Simulation summary

| compound | symmetry | method | elastic constant (C46) [GPa] |
|---|---|---|---|
| AgMg5O6 | C2/m | DFT-r2SCAN | -7.5 |